GGA-PBEsol gives SrGaBi [No. 62] an average DOS within approximately ±0.4 eV of the Fermi level of 0.198 states/eV per atom, a G_VRH of 14.96 GPa, a Hill Young's modulus EH of 39.02 GPa, a ν (Hill average) of 0.304, a polycrystalline longitudinal elastic wave velocity vl of 2.862 km/s and a polycrystalline shear wave velocity of 1.519 km/s. r2SCAN+rVV10 predicts that Se(As) in Cu3AsS4 [No. 215] (1-in-4 replacement) has an average DOS within approximately ±0.4 eV of the Fermi level of 0.380 states/eV per atom. BEEF-vdW gives Au(Ru) in RuRhPt2Al4 [No. 99] (1-in-4 replacement) an average DOS within approximately ±0.4 eV of the Fermi level of 0.362 states/eV per atom. GGA-PBEsol gives Ti(Hf) (15-fold site) in Hf5AlSn2 [No. 15] (1-in-20 replacement) an average DOS within approximately ±0.4 eV of the Fermi level of 0.853 states/eV per atom. r²SCAN gives Zr6RuTe2 [No. 157] an average DOS within approximately ±0.4 eV of the Fermi level of 0.737 states/eV per atom. GGA-PBEsol predicts that Sc15MoN16 [Im-3m] has an average DOS within approximately ±0.4 eV of the Fermi level of 0.194 states/eV per atom. HSEsol gives Ga(Zn) in Cu3Zn [No. 139] (1-in-9 replacement) an average DOS within approximately ±0.4 eV of the Fermi level of 0.217 states/eV per atom. vdW-DF3-opt2 predicts that Y(Pd) in Pd2In3 [No. 164] (dopant: Y, 16.7%) has an average DOS within approximately ±0.4 eV of the Fermi level of 0.418 states/eV per atom. optB88-vdW predicts that HgMoNi2 [No. 123] has an average DOS within approximately ±0.4 eV of the Fermi level of 0.757 states/eV per atom. HSE predicts that Ba6PdN [C2/m] has an average DOS within approximately ±0.4 eV of the Fermi level of 0.804 states/eV per atom. LDA gives neutral Sc(i) in Sc4Sn3 [No. 220] (28-atom supercell) an average DOS within approximately ±0.4 eV of the Fermi level of 0.797 states/eV per atom. TASK predicts that Bi substituting for Pt in CoPt3 [Pm-3m] (1 in 24) has an average DOS within approximately ±0.4 eV of the Fermi level of 0.930 states/eV per atom, a spin polarization near EF of -46.59 %, a net spin magnetization integrated over the cell of 26.03 μ_B and a largest local spin magnetic moment μ_spin of 2.315 μ_B. GGA-PBEsol predicts that O(S) in In2GeSTe2 [No. 107] (1-in-5 replacement) has an average DOS within approximately ±0.4 eV of the Fermi level of 0.331 states/eV per atom. optB86b-vdW predicts that Ge(Co) in C15 TiCo2 [No. 227] (1-in-16 replacement) has an average DOS within approximately ±0.4 eV of the Fermi level of 1.388 states/eV per atom. LDA predicts that Ca5Ge3H [No. 140] has an average DOS within approximately ±0.4 eV of the Fermi level of 0.488 states/eV per atom. r²SCAN predicts that Cu(Fe) (next to 8 Fe) in Mn7Fe9 [No. 221] (1-in-18 replacement) has an average DOS within approximately ±0.4 eV of the Fermi level of 1.038 states/eV per atom, a spin polarization near EF of 32.03 %, a net spin magnetization integrated over the cell of 56.34 μ_B and a largest local spin magnetic moment μ_spin of 2.499 μ_B. GGA-PBEsol gives Au(Ag) in AgBiF5 [No. 15] (1-in-4 replacement) an average DOS within approximately ±0.4 eV of the Fermi level of 0.214 states/eV per atom. optPBE-vdW predicts that ScZrAuZn [P4mm] has an average DOS within approximately ±0.4 eV of the Fermi level of 0.879 states/eV per atom. HSE gives Hf4Ti3CN6 [No. 160] an average DOS within approximately ±0.4 eV of the Fermi level of 0.277 states/eV per atom. r2SCAN+SOC predicts that SrRh3Zn2 [No. 191] has an average DOS within approximately ±0.4 eV of the Fermi level of 0.940 states/eV per atom. vdW-DF3-opt1 gives neutral V(W) (next to 4 Ga and 6 Si) in W2GaSi3 [No. 99] (24-atom supercell) an average DOS within approximately ±0.4 eV of the Fermi level of 0.407 states/eV per atom. r2SCAN+rVV10 gives TaCo2Al5 [No. 10] an average DOS within approximately ±0.4 eV of the Fermi level of 0.530 states/eV per atom. HSE gives Ta2NbCo2Cu [No. 139] (remark: doubtful: the cells may differ in a second way, such as a distortion that only some of them made, so their differences needn't come from the stated change) an average DOS within approximately ±0.4 eV of the Fermi level of 0.605 states/eV per atom and an energy of mixing ΔE_mix (reference states: Ta3Co2Cu and Nb3Co2Cu, both in space group P4/mmm) of -19.68 meV per atom. optPBE-vdW predicts that neutral Pd(i) in LaPdCd [No. 157] (27-atom supercell) has an average DOS within approximately ±0.4 eV of the Fermi level of 0.674 states/eV per atom. rev-vdW-DF2 predicts that Y2Pt9Ag [No. 123] has an average DOS within approximately ±0.4 eV of the Fermi level of 0.800 states/eV per atom. GGA-PBEsol predicts that 1T-SiTe2 has an average DOS within approximately ±0.4 eV of the Fermi level of 0.452 states/eV per atom. GGA-PBEsol gives Pb2Sn3HgTe6 [No. 2] an average DOS within approximately ±0.4 eV of the Fermi level of 0.320 states/eV per atom. rVV10 gives V3S4 [No. 176] an average DOS within approximately ±0.4 eV of the Fermi level of 0.591 states/eV per atom. GGA-PBEsol gives a neutral Zr-on-In antisite in Zr3InCN [P-3m1] (36-atom cell) an average DOS within approximately ±0.4 eV of the Fermi level of 0.436 states/eV per atom. r²SCAN gives W(Zr) in ZrPd7As2 [No. 139] (1-in-5 replacement) an average DOS within approximately ±0.4 eV of the Fermi level of 0.490 states/eV per atom. GGA-PBEsol gives Al substituting for Si (site 1 of 2) in Ca3Ni4Si4N3 [I4/mmm] (25% Al) an average DOS within approximately ±0.4 eV of the Fermi level of 0.281 states/eV per atom. r²SCAN gives ZrNbW4Cr2N4 [I4mm] an average DOS within approximately ±0.4 eV of the Fermi level of 0.340 states/eV per atom and an energy of mixing ΔE_mix (reference states: NbW2CrN2 and ZrW2CrN2, both in space group P4mm) of 0.599 meV per atom.